DFT results

D022 NbAl3, neutral Va_Al defect, site 2b at 0 0 0.5, Al-rich by r²SCAN → defect formation energy 2.48 eV
MgZr3PdPt2In2 (011) [Amm2], top layer half a layer of In, then ZrPdIn by r²SCAN → work function 4.22 eV